Simulation summary

(0001)-oriented WNb<sub>3</sub> surface (R-3m), t<sub>film</sub> = 5.6 Å by r²SCAN => WF 3.58 eV